Calculated properties

β-Si3N4(0001) slab terminated by 6.0 NH2 and 6.0 NH per square nanometer of surface, Si atom (bonded to 2 Cl, and to N of the surface) of intact adsorbed SiCl2, coverage 0.67 × 10¹⁴ cm⁻² by r2SCAN ΔSCF on r2SCAN+rVV10 geometries (remark: its lab check passed, but had no case like this; at best metastable, as a reacted form is lower) -> Si 2p3/2 core-level binding energy (CLBE, from the surface's pre-adsorption vacuum level, aligned to one measured peak) 105.24 eV, ΔEB(Si 2p3/2) relative to the substrate line 0.57 eV, initial-state contribution to the Si 2p3/2 core-level shift relative to the substrate peak 0.25 eV, final-state relaxation term in BE(Si 2p3/2) − BE(substrate Si 2p3/2) 0.32 eV
adsorbate-free Si(100) with buckled Si-Si dimers in a p(2×2) arrangement, surface Si atom (bonded to 3 Si, and to F of the adsorbate; 0.3 Å below the adsorbate-free surface's top heavy atom; one of 3 alike) beside reacted SF6 (split into F3S (on Si) and 3 × F (on Si)), coverage 0.85 × 10¹⁴ cm⁻² by HSE06 ΔSCF on r2SCAN+rVV10 geometries (remark: its lab check passed, but had no case like this; other products may be lower) -> Si 2p3/2 core-level binding energy (CLBE, from the surface's pre-adsorption vacuum level, aligned to one measured peak) 105.51 eV, ΔEB(Si 2p3/2) relative to the substrate line 1.22 eV
α-cristobalite SiO2(101) with 4.9 single silanols per nm², Si atom (in a molecule with no bond to the surface; bonded to 3 O and C) of intact adsorbed SiPh(OMe)3, coverage 0.61 per nm² by PBEsol ΔSCF on r2SCAN+rVV10 geometries (remark: its lab check passed, but had no case like this) -> Si 2p3/2 core-level binding energy (CLBE, from the surface's pre-adsorption vacuum level, aligned to one measured peak) 107.90 eV, ΔEB(Si 2p3/2) relative to the substrate line -0.50 eV
bare CoSi2(111) slab whose topmost trilayer is Si–Co–Si, surface Si atom (bonded to 3 Co and 2 Si, and to In of the adsorbate; level with the adsorbate-free surface's top heavy atom; one of 2 alike) beside reacted InCl3 (split into Cl2In (on Co and Si) and Cl (on Co and Si)), coverage 0.91 × 10¹⁴ cm⁻² by RPBE ΔSCF on r2SCAN+rVV10 geometries (remark: its lab check passed, but had no case like this; other products may be lower) -> Fermi-referenced Si 2p3/2 XPS binding energy calibrated to a single measured peak 98.90 eV, ΔEB(Si 2p3/2) relative to the substrate line -0.59 eV
clean NiSi(010) slab (Miller indices referred to the Pnma cell with b shortest), surface Si atom (bonded to 4 Ni and Si, and to O of the adsorbate; 0.2 Å above the adsorbate-free surface's top heavy atom) beside intact adsorbed OH, coverage 0.89 × 10¹⁴ cm⁻² by PBEsol ΔSCF on r2SCAN+rVV10 geometries (remark: its lab check passed, but had no case like this; the thin slab distorts; the surface is metastable, as it has a lower form) -> Fermi-referenced Si 2p3/2 XPS binding energy calibrated to a single measured peak 99.97 eV, ΔEB(Si 2p3/2) relative to the substrate line 0.20 eV